Simulation summary

When a Zn atom (bonded to 4 O at 1.89 to 2.05 Å) in amorphous phase of In-Ga-Zn-O with 1:3:6 cation stoichiometry (defect-free, quenched sample 3) is calculated with LAK on r²SCAN geometries (remark: such values missed their lab check; a learned potential made the glass), the electric quadrupole interaction constant C_Q(⁶⁷Zn) is 15.1 MHz.
When a Zn atom (neighbours O at 1.84, 1.87 and 1.94 Å; nearest metal Ga at 2.71 Å; 2.36 Å from the defect) at an O vacancy (charge +2; the missing O was bonded to 1 In, 1 Ga and 1 Zn; nearest metals In at 2.3 Å, Zn at 2.4 Å, Ga at 2.7 Å, Zn at 2.9 Å and Zn at 3.5 Å) in low-density amorphous structure of InGaZnO₄ at 4.75 grams per cubic centimetre is calculated with r2SCAN meta-GGA (remark: such values missed their lab check; a learned potential made the glass; includes a lasting rearrangement of the glass), the electric quadrupole interaction constant C_Q(⁶⁷Zn) is 50.4 MHz and the EFG asymmetry parameter η is 0.50.
When a Zn atom (bonded to 4 O at 1.94 to 2.07 Å) in amorphous In-Ga-Zn oxide (In:Ga:Zn = 3:1:2) (defect-free, quenched sample 6) is calculated with r²SCAN with semicore states (remark: such values missed their lab check; a learned potential made the glass), the electric quadrupole interaction constant C_Q(⁶⁷Zn) is -16.3 MHz.
We ran HSE06 on r²SCAN geometries on a Zn atom (bonded to 5 O at 1.94 to 2.23 Å) in amorphous phase of In-Ga-Zn-O with 1:1:4 cation stoichiometry (defect-free, quenched sample 3) (remark: such values missed their lab check; a learned potential made the glass) and found that its electric quadrupole interaction constant C_Q(⁶⁷Zn) is 15.0 MHz.
When a Zn atom (bonded to 4 O at 1.92 to 2.10 Å) in amorphous phase of In-Ga-Zn-O with 5:1:3 cation stoichiometry (defect-free, quenched sample 2) is calculated with LAK on r²SCAN geometries (remark: such values missed their lab check; a learned potential made the glass), the electric quadrupole interaction constant C_Q(⁶⁷Zn) is 25.1 MHz.
We ran LAK on r²SCAN geometries on a Zn atom (bonded to 5 O; 2.93 Å from the defect) at interstitial H (charge -1; as a hydroxyl; nearest metals Zn at 2.1 Å, In at 2.4 Å, Zn at 2.5 Å, Zn at 2.6 Å and Zn at 2.9 Å) in amorphous phase of In-Ga-Zn-O with 5:1:6 cation stoichiometry (remark: such values missed their lab check; a learned potential made the glass; the structure isn't a minimum in HSE06; it may ionize in a larger cell; metals trap two of the electrons, and in HSE06 such forms are almost never as stable as charge +1; includes a lasting rearrangement of the glass; the sign means little, as η is near 1) and found that its electric quadrupole interaction constant C_Q(⁶⁷Zn) is -17.9 MHz.
We ran HSE06 on r²SCAN geometries on a Zn atom (bonded to 4 O; 3.19 Å from the defect) at an O vacancy holding two H (charge 0; as two H on metals; the missing O was bonded to 2 In and 2 Zn; nearest metals Zn at 1.8 Å, In at 2.2 Å, In at 2.4 Å, Zn at 3.0 Å and Ga at 3.4 Å) in amorphous In-Ga-Zn oxide (In:Ga:Zn = 1:1:2) (remark: such values missed their lab check; a learned potential made the glass) and found that its electric quadrupole interaction constant C_Q(⁶⁷Zn) is -16.7 MHz.
We ran HSE06 on r²SCAN geometries on a Zn atom (bonded to 4 O at 1.92 to 2.09 Å) in amorphous InZnO_x (In/Zn = 1/5) (defect-free, quenched sample 2) (remark: such values missed their lab check; a learned potential made the glass) and found that its electric quadrupole interaction constant C_Q(⁶⁷Zn) is 27.8 MHz.
When a Zn atom (bonded to 4 O; 3.64 Å from the defect) at an O vacancy (charge +2; the missing O was bonded to 1 In and 2 Zn; nearest metals Zn at 2.2 Å, Zn at 2.3 Å, In at 2.4 Å, Zn at 3.1 Å and In at 3.1 Å) in amorphous phase of In-Ga-Zn-O with 2:1:3 cation stoichiometry is calculated with HSE06 on r²SCAN geometries (remark: such values missed their lab check; a learned potential made the glass), the electric quadrupole interaction constant C_Q(⁶⁷Zn) is 20.4 MHz.
When a Zn atom (bonded to 4 O; 3.57 Å from the defect) at an O vacancy (charge +2; the missing O was bonded to 4 Zn; nearest metals Zn at 1.9 Å, Zn at 2.4 Å, Zn at 2.7 Å, Zn at 2.8 Å and Ga at 3.1 Å) in amorphous GaZnO_x (Ga/Zn = 1/5) is calculated with r2SCAN meta-GGA (remark: such values missed their lab check; a learned potential made the glass; includes a lasting rearrangement of the glass), the electric quadrupole interaction constant C_Q(⁶⁷Zn) is 13.6 MHz and the EFG asymmetry parameter η is 0.40.
When a Zn atom (bonded to 5 O at 1.95 to 2.26 Å) in amorphous phase of In-Ga-Zn-O with 1:3:2 cation stoichiometry (defect-free, quenched sample 3) is calculated with r²SCAN with semicore states (remark: such values missed their lab check; a learned potential made the glass), the electric quadrupole interaction constant C_Q(⁶⁷Zn) is 19.0 MHz.
When a Zn atom (bonded to 4 O at 1.92 to 2.05 Å) (the lower in coupling of 2 such) in amorphous InZnO_x (In/Zn = 1/3) (defect-free, quenched sample 2) is calculated with r2SCAN meta-GGA (remark: such values missed their lab check; a learned potential made the glass), the electric quadrupole interaction constant C_Q(⁶⁷Zn) is -16.2 MHz and the EFG asymmetry parameter η is 0.88.
We ran HSE06 on r²SCAN geometries on a Zn atom (bonded to 4 O; 3.92 Å from the defect) at interstitial H (charge -1; as H on metal; nearest metals Zn at 1.7 Å, Zn at 1.8 Å, In at 2.8 Å, Zn at 2.9 Å and Zn at 3.1 Å) in amorphous In-Zn oxide (In:Zn = 1:1) (remark: such values missed their lab check; a learned potential made the glass; usually not the lowest form at this charge) and found that its electric quadrupole interaction constant C_Q(⁶⁷Zn) is 25.6 MHz.
We ran HSE06 on r²SCAN geometries on a Zn atom (bonded to 4 O; to 5 O without the defect; 3.85 Å from the defect) at an O vacancy holding one H (charge -1; as H on metal; the missing O was bonded to 2 In and 2 Zn; nearest metals In at 2.2 Å, In at 2.2 Å, Zn at 2.5 Å, Zn at 2.9 Å and Zn at 3.0 Å) in amorphous In-Ga-Zn oxide (In:Ga:Zn = 2:1:2) (remark: such values missed their lab check; a learned potential made the glass; it may ionize in a larger cell; metals trap two of the electrons, and in HSE06 such forms are almost never as stable as charge +1; includes a lasting rearrangement of the glass) and found that its electric quadrupole interaction constant C_Q(⁶⁷Zn) is 33.3 MHz.
We ran HSE06 on r²SCAN geometries on a Zn atom (bonded to 4 O; 2.74 Å from the defect) at an O vacancy holding one H (charge +1; as H on metal; the missing O was bonded to 2 Ga and 2 Zn; nearest metals Ga at 1.7 Å, Zn at 2.5 Å, Zn at 2.7 Å, Zn at 3.4 Å and Ga at 3.6 Å) in amorphous GaZnO_x (Ga/Zn = 1/2) (remark: such values missed their lab check; a learned potential made the glass; includes a lasting rearrangement of the glass) and found that its electric quadrupole interaction constant C_Q(⁶⁷Zn) is 32.3 MHz.
We ran LAK on r²SCAN geometries on a Zn atom (bonded to 4 O; 2.47 Å from the defect) at an O vacancy (charge 0; the missing O was bonded to 2 In, 1 Ga and 1 Zn; nearest metals In at 1.4 Å, Ga at 1.7 Å, Zn at 2.5 Å, In at 2.5 Å and In at 3.7 Å) in amorphous phase of In-Ga-Zn-O with 3:1:1 cation stoichiometry (remark: such values missed their lab check; a learned potential made the glass) and found that its electric quadrupole interaction constant C_Q(⁶⁷Zn) is -29.7 MHz.